Computed values

Y6Zn4InGa (C2/m, #12) was studied in r²SCAN, where its mean bond length between the In site and its 8 nearest neighbours equals 3.186 Å.